Simulation summary

formula; symmetry; case; method; remark; specific surface energy [J m⁻²]; observed
cubic cobalt; Fm-3m; (110) slab, 6.1 Å thick film; DFT-PBEsol; -; 2.89; Co (Fm-3m): mean surface energy = 1.95 J/m² (solid at melting point)
rhombohedral BaSr2Mg2In2; R-3m; (11-20) slab, 13.0 Å thick film; r²SCAN+SOC; doubtful: it includes the strain energy of another functional's geometry; 0.68; -
orthorhombic SrPb4Se5; Immm; (010) slab, 12.2 Å thick film; SCAN+rVV10; doubtful: it includes the strain energy of another functional's geometry; 0.34; -
rhombohedral W3Te4; R-3; (10-11) slab, 14.1 Å thick film; SOGGA; doubtful: it includes the strain energy of another functional's geometry; 0.38; -
orthorhombic SrCaMgAsSb; Cmc21; (100) slab, 6.7 Å thick film; DFT-HSE06; -; 0.86; -
tetragonal Pt7Ga2Sn; I4/mmm; (100) slab, 8.1 Å thick film; DFT-r2SCAN; -; 1.67; -
tetragonal Nb5VW4; P4/mmm; (101) slab, 9.4 Å thick film; MACE-MPA-0 (machine-learned potential); -; 3.08; -
tetragonal Ti2W2CN; I-4m2; (100) slab, 4.2 Å thick film; DFT-HSE06; doubtful: it includes the strain energy of another functional's geometry; 2.11; -
hexagonal Pt2SnBi; P-6m2; (11-20) slab, 4.2 Å thick film; SevenNet-l3i5 (machine-learned potential); -; 0.42; -
hexagonal Y2SnC; P63/mmc; (11-20) slab, 9.0 Å thick film; DFT-r2SCAN; -; 1.27; -
tetragonal RuNi3Al4; P4/mmm; (110) slab, 10.4 Å thick film; DFT-PBEsol; -; 1.94; -
tetragonal Al2GeTe; I-42d; (110) slab, 19.0 Å thick film; DFT-r2SCAN; -; 0.69; -
tetragonal Sc2Ge; P4/nmm; (001) slab, 22.3 Å thick film; DFT-PBEsol; -; 1.03; -
monoclinic LaY3S6; P21/m; (010) slab, 4.0 Å thick film; SG4; doubtful: it includes the strain energy of another functional's geometry; 0.53; -
monoclinic InTeS; P21/c; (001) slab, 13.2 Å thick film; DFT-HSE06; doubtful: it includes the strain energy of another functional's geometry; 0.18; -
orthorhombic Sc2Co2Si; Immm; (100) slab, 5.6 Å thick film; DFT-PBEsol; -; 2.00; -